First-principles data

When YGdSiO5 (space group P21/c, #14) is calculated with r²SCAN+U, at the excited state's structure, the Ce³⁺ 5d-to-CB energy separation ΔE is 0.83 eV.
We ran PBEsol, at the excited state's structure on AlGd3O6 (space group Cmc21, #36) and found that its Ce³⁺ 5d-to-CB energy separation ΔE is 0.59 eV.
We ran r²SCAN+U, at the excited state's structure on Al2CaO4 (space group P21/m, #11) and found that its Ce³⁺ 5d-to-CB energy separation ΔE is 1.06 eV.